Computed values

* hexagonal GaV₂C (P6₃/mmc, hexagonal), substitutional Ni on the Ga site (Ni_Ga), 1 in every 8 substituted: r²SCAN+rVV10 substitutional energy 1.0 eV
* triclinic MoLiS₂ (P1̄, triclinic), substitutional Se on the S site (Se_S) (site 3 of 4), 1 in every 24 substituted: HSE06 hybrid DFT (remark: doubtful: the cell isn't fully relaxed) substitutional energy 0.5 eV